Calculated properties

Task: estimate the PBE+D3(BJ) result for WTiS2Te2 [P-6m2].
Answer: density of states within about 0.2 eV of the Fermi level 0.571 states/eV per atom, spin polarisation near the Fermi level 26.62 % and largest spin moment on one atom 0.213 μB

Q: What does PBE give for SnMgSb$_{2}$ [Ima2]?
A: The density of states within about 0.2 eV of the Fermi level is 0.462 states/eV per atom.